DFT results

Formula  Symmetry  Method  Result
LiSrGaN2  C2/m  r2SCAN meta-GGA  closest Li–N contact distance 1.92 Å; closest Ga–N contact distance 1.93 Å; closest Sr–N contact distance 2.60 Å
orthorhombic W13Nb3  Amm2, no. 38  r2SCAN meta-GGA  nearest-neighbour W–W distance 2.73 Å; closest Nb–W contact distance 2.76 Å